Simulation summary

crystal	space group	functional	harmonic mean of the directional hole effective masses [m_e]
Ga3Al2Sb5	C2	PBE+D3(BJ)	0.087
MgZn3O4	Pm	DFT (PBE)	0.619